bare TiN(100), RuO4 adsorbed on a full inhibitor layer of butanoic acid (bound by nPrCOOH → C4H7O2* + ½ H2; 5.6 per nm²), less one molecule per cell,, 1.78 nm² cell by optB88-vdW//r2SCAN+rVV10 (remark: not checked against measurements) -> molecular ΔE_ads (negative for binding) -4.59 eV